Relaxed structures from a DFT study of HfC (Fm-3m); in shear on (001) along [110]

They can include metastable forms, forms that only their symmetry keeps from distorting, and reference structures, such as a clean host or a free molecule. Many lattices were held, and may come from another functional.

The crystal (HfC), relaxed in r2SCAN with its shear strain held at 1.4% and its other strains free:
{"group": "C2/m", "cell": {"a": 5.646, "b": 3.282, "c": 3.281, "beta": 124.72}, "sites": [["C", "2d", 0, 0.5, 0.5], ["Hf", "2a", 0, 0, 0]]}

The crystal (HfC), relaxed in r2SCAN with its shear strain held at 3.5% and its other strains free:
{"group": "C2/m", "cell": {"a": 5.591, "b": 3.283, "c": 3.279, "beta": 123.87}, "sites": [["C", "2d", 0, 0.5, 0.5], ["Hf", "2a", 0, 0, 0]]}

The crystal (HfC), relaxed in r2SCAN with its shear strain held at 7% and its other strains free:
{"group": "C2/m", "cell": {"a": 5.501, "b": 3.288, "c": 3.27, "beta": 122.37}, "sites": [["C", "2d", 0, 0.5, 0.5], ["Hf", "2a", 0, 0, 0]]}

The crystal (HfC), relaxed in r2SCAN with its shear strain held at 10.5% and its other strains free:
{"group": "C2/m", "cell": {"a": 5.416, "b": 3.296, "c": 3.256, "beta": 120.75}, "sites": [["C", "2d", 0, 0.5, 0.5], ["Hf", "2a", 0, 0, 0]]}

The crystal (HfC), relaxed in r2SCAN with its shear strain held at 14% and its other strains free:
{"group": "C2/m", "cell": {"a": 5.336, "b": 3.307, "c": 3.237, "beta": 119.0}, "sites": [["C", "2d", 0, 0.5, 0.5], ["Hf", "2a", 0, 0, 0]]}

The crystal (HfC), relaxed in r2SCAN with its shear strain held at 17.5% and its other strains free:
{"group": "C2/m", "cell": {"a": 5.266, "b": 3.317, "c": 3.214, "beta": 117.14}, "sites": [["C", "2d", 0, 0.5, 0.5], ["Hf", "2a", 0, 0, 0]]}

The crystal (HfC), relaxed in r2SCAN with its shear strain held at 21% and its other strains free:
{"group": "C2/m", "cell": {"a": 5.207, "b": 3.329, "c": 3.186, "beta": 115.13}, "sites": [["C", "2d", 0, 0.5, 0.5], ["Hf", "2a", 0, 0, 0]]}

The crystal (HfC), relaxed in r2SCAN with its shear strain held at 28% and its other strains free:
{"group": "C2/m", "cell": {"a": 5.145, "b": 3.34, "c": 3.136, "beta": 110.91}, "sites": [["C", "2d", 0, 0.5, 0.5], ["Hf", "2a", 0, 0, 0]]}

The crystal (HfC), relaxed in r2SCAN with its shear strain held at 31.5% and its other strains free:
{"group": "C2/m", "cell": {"a": 5.138, "b": 3.34, "c": 3.117, "beta": 108.8}, "sites": [["C", "2d", 0, 0.5, 0.5], ["Hf", "2a", 0, 0, 0]]}

The crystal (HfC), relaxed in r2SCAN with its shear strain held at 24.5% and its other strains free:
{"group": "C2/m", "cell": {"a": 5.169, "b": 3.336, "c": 3.16, "beta": 113.04}, "sites": [["C", "2d", 0, 0.5, 0.5], ["Hf", "2a", 0, 0, 0]]}

The crystal (HfC), relaxed in PBEsol with its shear strain held at 1.4% and its other strains free:
{"group": "C2/m", "cell": {"a": 5.612, "b": 3.262, "c": 3.261, "beta": 124.72}, "sites": [["C", "2d", 0, 0.5, 0.5], ["Hf", "2a", 0, 0, 0]]}

The crystal (HfC), relaxed in PBEsol with its shear strain held at 3.5% and its other strains free:
{"group": "C2/m", "cell": {"a": 5.557, "b": 3.264, "c": 3.259, "beta": 123.88}, "sites": [["C", "2d", 0, 0.5, 0.5], ["Hf", "2a", 0, 0, 0]]}

The crystal (HfC), relaxed in PBEsol with its shear strain held at 7% and its other strains free:
{"group": "C2/m", "cell": {"a": 5.467, "b": 3.269, "c": 3.251, "beta": 122.38}, "sites": [["C", "2d", 0, 0.5, 0.5], ["Hf", "2a", 0, 0, 0]]}

The crystal (HfC), relaxed in PBEsol with its shear strain held at 10.5% and its other strains free:
{"group": "C2/m", "cell": {"a": 5.38, "b": 3.278, "c": 3.237, "beta": 120.78}, "sites": [["C", "2d", 0, 0.5, 0.5], ["Hf", "2a", 0, 0, 0]]}

The crystal (HfC), relaxed in PBEsol with its shear strain held at 14% and its other strains free:
{"group": "C2/m", "cell": {"a": 5.299, "b": 3.29, "c": 3.219, "beta": 119.06}, "sites": [["C", "2d", 0, 0.5, 0.5], ["Hf", "2a", 0, 0, 0]]}

The crystal (HfC), relaxed in PBEsol with its shear strain held at 17.5% and its other strains free:
{"group": "C2/m", "cell": {"a": 5.225, "b": 3.303, "c": 3.197, "beta": 117.22}, "sites": [["C", "2d", 0, 0.5, 0.5], ["Hf", "2a", 0, 0, 0]]}

The crystal (HfC), relaxed in PBEsol with its shear strain held at 21% and its other strains free:
{"group": "C2/m", "cell": {"a": 5.161, "b": 3.317, "c": 3.171, "beta": 115.26}, "sites": [["C", "2d", 0, 0.5, 0.5], ["Hf", "2a", 0, 0, 0]]}

The crystal (HfC), relaxed in PBEsol with its shear strain held at 24.5% and its other strains free:
{"group": "C2/m", "cell": {"a": 5.111, "b": 3.329, "c": 3.146, "beta": 113.23}, "sites": [["C", "2d", 0, 0.5, 0.5], ["Hf", "2a", 0, 0, 0]]}

The crystal (HfC), relaxed in PBEsol with its shear strain held at 31.5% and its other strains free:
{"group": "C2/m", "cell": {"a": 5.048, "b": 3.344, "c": 3.102, "beta": 109.06}, "sites": [["C", "2d", 0, 0.5, 0.5], ["Hf", "2a", 0, 0, 0]]}

The crystal (HfC), relaxed in PBEsol with its shear strain held at 28% and its other strains free:
{"group": "C2/m", "cell": {"a": 5.074, "b": 3.338, "c": 3.121, "beta": 111.14}, "sites": [["C", "2d", 0, 0.5, 0.5], ["Hf", "2a", 0, 0, 0]]}

The crystal (HfC), relaxed in RPBE with its shear strain held at 1.4% and its other strains free:
{"group": "C2/m", "cell": {"a": 5.695, "b": 3.31, "c": 3.309, "beta": 124.72}, "sites": [["C", "2d", 0, 0.5, 0.5], ["Hf", "2a", 0, 0, 0]]}

The crystal (HfC), relaxed in RPBE with its shear strain held at 3.5% and its other strains free:
{"group": "C2/m", "cell": {"a": 5.639, "b": 3.312, "c": 3.307, "beta": 123.87}, "sites": [["C", "2d", 0, 0.5, 0.5], ["Hf", "2a", 0, 0, 0]]}

The crystal (HfC), relaxed in RPBE with its shear strain held at 7% and its other strains free:
{"group": "C2/m", "cell": {"a": 5.549, "b": 3.317, "c": 3.298, "beta": 122.37}, "sites": [["C", "2d", 0, 0.5, 0.5], ["Hf", "2a", 0, 0, 0]]}

The crystal (HfC), relaxed in RPBE with its shear strain held at 10.5% and its other strains free:
{"group": "C2/m", "cell": {"a": 5.463, "b": 3.325, "c": 3.285, "beta": 120.75}, "sites": [["C", "2d", 0, 0.5, 0.5], ["Hf", "2a", 0, 0, 0]]}

The crystal (HfC), relaxed in RPBE with its shear strain held at 14% and its other strains free:
{"group": "C2/m", "cell": {"a": 5.383, "b": 3.336, "c": 3.265, "beta": 119.01}, "sites": [["C", "2d", 0, 0.5, 0.5], ["Hf", "2a", 0, 0, 0]]}

The crystal (HfC), relaxed in RPBE with its shear strain held at 17.5% and its other strains free:
{"group": "C2/m", "cell": {"a": 5.313, "b": 3.347, "c": 3.243, "beta": 117.14}, "sites": [["C", "2d", 0, 0.5, 0.5], ["Hf", "2a", 0, 0, 0]]}

The crystal (HfC), relaxed in RPBE with its shear strain held at 21% and its other strains free:
{"group": "C2/m", "cell": {"a": 5.257, "b": 3.358, "c": 3.215, "beta": 115.13}, "sites": [["C", "2d", 0, 0.5, 0.5], ["Hf", "2a", 0, 0, 0]]}

The crystal (HfC), relaxed in RPBE with its shear strain held at 28% and its other strains free:
{"group": "C2/m", "cell": {"a": 5.199, "b": 3.368, "c": 3.167, "beta": 110.92}, "sites": [["C", "2d", 0, 0.5, 0.5], ["Hf", "2a", 0, 0, 0]]}

The crystal (HfC), relaxed in RPBE with its shear strain held at 31.5% and its other strains free:
{"group": "C2/m", "cell": {"a": 5.194, "b": 3.368, "c": 3.149, "beta": 108.81}, "sites": [["C", "2d", 0, 0.5, 0.5], ["Hf", "2a", 0, 0, 0]]}

The crystal (HfC), relaxed in RPBE with its shear strain held at 24.5% and its other strains free:
{"group": "C2/m", "cell": {"a": 5.22, "b": 3.365, "c": 3.189, "beta": 113.04}, "sites": [["C", "2d", 0, 0.5, 0.5], ["Hf", "2a", 0, 0, 0]]}
